Computed values

amorphous In-Ga-O with In:Ga = 1:5, O atom (of those within 4 Å) whose 1s level changes most at an O vacancy holding one H (charge +1)
functional: HSE06 on r2SCAN geometries
remark: such values missed their lab check; a learned potential made the glass; some sites include a lasting rearrangement of the glass
size of the quadrupole coupling C_Q of ¹⁷O (mean over 6 sites): 4.51 MHz
size of the quadrupole coupling C_Q of ¹⁷O (lowest of 6 sites): 1.82 MHz
size of the quadrupole coupling C_Q of ¹⁷O (highest of 6 sites): 5.94 MHz
scatter (1σ) of the size of the quadrupole coupling C_Q of ¹⁷O (over 6 sites): 1.60 MHz